Computed values

rev-vdW-DF2 run on reaction Si2Cl6* → 2 SiCl3* on Si-terminated CoSi2(111) precovered with 2.7 Me-amd per nm², 1.49 nm² cell, Me-amd: N,N'-dimethylacetamidinate (remark: this method missed its lab check on clean surfaces' barriers; the layer has a lower arrangement that the search missed; the barrier may be too low, as DFT didn't follow the whole path) finished: transition-state energy relative to the adsorbed reactant = 0.76 eV, transition-state energy relative to the gas-phase reactant = 0.20 eV
r2SCAN+rVV10//rev-vdW-DF2 run on the reaction CH4* → CH3* + H* on Ir(100) (remark: the same calculation in rev-vdW-DF2 missed its lab check) finished: transition-state energy relative to the adsorbed reactant = 0.27 eV, transition-state energy relative to the gas-phase reactant = 0.07 eV
optB88-vdW//rev-vdW-DF2 run on the reaction Ru(Me-amd)2(CO)2* → Ru(Me-amd)2(CO)* + CO* on Ru(0001) precovered with 10.1 H per nm², 1.59 nm² cell, Me-amd: N,N'-dimethylacetamidinate (remark: the same calculation in rev-vdW-DF2 missed its lab check on clean surfaces' barriers; the search may have missed a lower arrangement of the layer) finished: transition-state energy relative to the adsorbed reactant = 0.43 eV, transition-state energy relative to the gas-phase reactant = -3.13 eV
optB88-vdW//rev-vdW-DF2 run on the reaction MoF6* → MoF5* + F* on Si-terminated tetragonal MoSi2(112) precovered with 6.5 Cl per nm², 1.24 nm² cell (remark: the same calculation in rev-vdW-DF2 missed its lab check on clean surfaces' barriers; the surface itself rearranges; the layer rearranges into a higher form than its reference, and a lower one may exist; may include a further rebuilding of the surface) finished: transition-state energy relative to the adsorbed reactant = 0.20 eV